Computed values

| formula | symmetry | functional | σ_abs/V for a small spherical nanoparticle in water at λ = 400–700 nm [μm²/μm³] | σ_abs/V for a small spherical nanoparticle in water at λ = 700–1350 nm [μm²/μm³] |
|---|---|---|---|---|
| GaCo2Sc | P4/mmm, tetragonal | r2SCAN | 12 | 3.5 |
| GaMgCa4 | C2/c, monoclinic | r2SCAN | 53 | 5.6 |
| Rb2PdI6 | Fm-3m | r2SCAN+rVV10 | 16 | 9.3 |
| TaHfGe | Pnma, orthorhombic | r2SCAN | 13 | 5.0 |